When InGaScN3 (I4mm) is calculated with PBE, the formation enthalpy is -0.42 eV per atom.

When ordered InP₀.₅As₀.₂₅Sb₀.₂₅ (I-42m, tetragonal) is calculated with PBE, the formation enthalpy is -0.18 eV per atom.